DFT results

According to PBEsol, InGaAl2N4 (Cm) (+2.4% uniaxial strain along [010], other dimensions held) has a static dielectric constant of 10.5.

At the PBEsol level, filled skutterudite LaFe₄P₁₂ (+1% (001) biaxial strain) shows an energy relative to the unstrained cell of 3.197 meV/atom and a mean in-plane stress, positive in tension of 3.793 GPa.

At the PBEsol level, BaPbZr2O6 (Pmm2) (-1% uniaxial strain along [010]) shows an energy relative to the unstrained cell of 1.066 meV/atom and a uniaxial stress, positive in tension of -2.284 GPa.

At the PBE level, 6H-zinc monosulfide (No. 186) shows an electron effective mass of 0.17 m_e. Experimentally, ZnS (phase not stated) has an electron mass of 0.28 m_e (300 K).

At the PBE level, SnSSe (No. 160) ([1-100] axis strained uniaxially by +0.8%) shows a volume of 26.9 Å³/atom.

According to r²SCAN+rVV10, Sc₂Ge₂Te₅ (No. 164) has a lattice constant a of 4.171 Å, a lattice constant c of 17.08 Å, a density of 5.633 g/cm³, a mean distance to the nearest neighbour of 2.908 Å, a shortest distance from Sc to its first shell of neighbours of 2.840 Å and a longest distance from Sc to its first shell of neighbours of 3.077 Å.

At the PBEsol level, NaTaN₂ (No. 166) (remark: without LO-TO splitting) shows a highest zone-center phonon of 664 cm-1.

At the PBE+D3(BJ) level, SnPN3 (Amm2) (remark: doubtful) shows an electron effective mass of 0.53 m_e.

At the PBEsol level, ScGaZnO₄ (No. 74) shows a density of 5.208 g/cm³, a mean distance to the nearest neighbour of 2.005 Å, a lattice constant a of 5.978 Å, a lattice constant b of 6.115 Å, a lattice constant c of 8.516 Å and a mean distance from the Sc site to its 6 nearest neighbours of 2.089 Å.

According to PET-MAD-S 1.6 (machine-learned potential), TaVSe5 (I4mm) (at 1 GPa) has a volume of 36.0 Å³/atom.

According to LDA, NaPbZrNbO₆ (No. 216) has a density of 6.516 g/cm³, a mean distance to the nearest neighbour of 2.149 Å, a lattice constant a of 8.042 Å and a mean distance from the Pb site to its 12 nearest neighbours of 2.844 Å.

At the SevenNet-l3i5 (machine-learned potential) level, Ta₄CN₃ (No. 221) shows a shear modulus (Hill average) of 79.01 GPa, a Young's modulus (Hill average) of 220.2 GPa, an elastic constant C11 of 595.3 GPa, an elastic constant C12 of 219.8 GPa, an elastic constant C44 of 40.28 GPa and a Poisson's ratio (Hill average) of 0.394.

At the revPBE level, Hg6PAs (P-6m2) shows a calculated band gap of 0.00 eV.

At the PBEsol level, Mo₂ReS₆ (No. 156) shows a density of states within about 0.2 eV of the Fermi level of 0.420 states/eV per atom, a spin polarisation near the Fermi level of 7.97 % and a largest spin moment on one atom of 0.178 μB.

At the LDA+U level, AgCrSSe (R3m) shows a magnetic moment of 0.75 μB/atom.

At the PET-MAD-S 1.6 (machine-learned potential) level, LiAg₄Sb₂ (No. 166) shows a formation energy of -0.09 eV/atom.